DFT results

According to ωB97M-V//ωB97X-D3(BJ), gaseous Ti(NMe2)(OH)⁻ (anion of: (dimethylamido)(hydroxo)titanium) has a ground-state 2S + 1 value of 2.

At the ωB97M-V//ωB97X-V level, gaseous Mo(NHSi(NH2)3)Cl4 shows a 2S + 1 of the lowest-energy spin state of 2.

According to ωB97M-V//ωB97X-D3(BJ), gaseous SiF2(NiPr2)⁺ (cation of: (diisopropylamido)difluorosilicon) has a ground-state 2S + 1 value of 1.

According to ωB97M-V//ωB97X-D3(BJ), gaseous WI3⁻ (anion of: tungsten triiodide) has a ground-state 2S + 1 value of 5.